An H atom (neighbours Zn at 1.63 Å (which has 4 O), Zn at 1.77 Å (4 O); nearest O at 2.60 and 2.61 Å) at an O vacancy with one H 2.5 Å away (charge -1; as H on metal; the missing O was bonded to 1 Ga and 2 Zn; the metals nearest to the vacant site are Ga at 1.6 Å, Zn at 1.7 Å, Zn at 2.2 Å, Ga at 2.9 Å and Ga at 3.3 Å) in amorphous gallium-zinc oxide (1:1 Ga:Zn) was studied in HSE06 on r²SCAN geometries (remark: such values missed their lab check, which had only other elements; a learned potential made the glass; metals trap two of the electrons), where its quadrupole coupling C_Q of ²H equals 0.072 MHz and its field-gradient asymmetry η equals 0.24.